DFT results

We ran PET-MAD-S 1.6 (machine-learned potential) on Sr2F3Cl in R3m and found that its GH is 20.40 GPa, its VRH Young's modulus is 53.36 GPa, its elastic modulus C11 is 85.80 GPa, its elastic modulus C12 is 34.69 GPa, its elastic modulus C13 is 28.36 GPa and its elastic modulus C33 is 66.82 GPa.